First-principles data

Task: estimate the r2SCAN+D3(BJ) result for a (1 0 1) slab of CuCsF$_3$ [P4/mbm, #127] (8.4-Å-thick slab).
Answer: electron affinity 5.12 eV

Task: estimate the HSEsol result for Ge$_{Al}$ (site 2 of 3) in Al$_6$CuRu$_7$ [P4/mmm, #123] (doped with 8.33% germanium).
Answer: density of states within about 0.4 eV of the Fermi level 0.644 states/eV per atom

Task: estimate the PBEsol result for the (110) surface of DyPd2Sn [Fm-3m] (9.5 Å film).
Answer: calculated band gap 0.00 eV

Q: What does PBEsol give for Cd$_{Zn}$ in ilmenite-type ZnGeO$_3$ [R$\bar{3}$, #148] (substitution level 1/8)?
A: The substitution energy is 0.96 eV.